## TaGaF$_{6}$ in Fm$\bar{3}$m, cubic
r2SCANh results
calculated energy band gap: 5.36 eV

## KBa$_{2}$AsO$_{5}$ in Immm, orthorhombic
GW (G0W0 from HSE06) results
calculated energy band gap: 4.45 eV

## Zn$_{2}$TiSnO$_{6}$ in R3, rhombohedral, using the Zn$_{2}$HfSnO$_{6}$ cell parameters
rev-vdW-DF2 results
calculated energy band gap: 2.47 eV

## PbCdSSe in P3m1, on the lattice of PbHgSSe
HSE06 results
calculated energy band gap: 2.01 eV